DFT results

GGA-PBEsol predicts that trigonal Ga2InP3 in #156 has a heat of formation of -0.3 eV/atom.